First-principles data

PBEsol at r2SCAN's lattice predicts that Al on La's site next to F on O's site in hexagonal La2O3 [P-3m1] (charge +1, at a 6-fold site of O, Cs symmetry, local vibrational mode: the 2nd highest of 4) (remark: its lab check passed, but had no case like this) has a harmonic frequency calculated in the 70-atom host supercell with one k-point of 648 cm-1.
PBEsol at r2SCAN's lattice predicts that a N–W defect pair (NO–WHf) in ordered Hf0.5Zr0.5O2 [Pc, #7] (polar orthorhombic phase, Hf and Zr in alternate (001) planes, charge 0, at a 3-fold site of O, C1 symmetry, local vibrational mode: the only one, mainly a stretch of W-N) (remark: its lab check passed, but had no case like this) has a harm. freq. of 936 cm-1.
r2SCAN+rVV10 gives the band of the O-H stretch of weakly hydrogen-bonded OH bonded to Si (one mode per cell) at the reacting site after the step Hf-O-H* + SiMe3(NMe2) → Hf-O-SiMe3* + HNMe2 (earlier: HfCl4 binds at O-H and loses Cl as HCl, then H2O replaces the grafted group's Cl with OH, releasing HCl (three times)) on SiO2(101) (α-cristobalite, 4.9 single silanols/nm²) (cell area 1.6 nm²) (remark: such values missed their lab check in r2SCAN+rVV10; the product may have lower forms) a harm. freq. of 3756 cm-1 and a harmonic freq. (deuterated, H → D) of 2735 cm-1.
RPBE at r2SCAN's lattice gives a N–Si defect pair (NAs–SiAs) in zinc-blende GaAs [F-43m, #216] (charge -1, Cs symmetry, local vibrational mode: the 3rd highest of 6) a harmonic frequency calculated in the 64-atom host supercell with one k-point of 423 cm-1.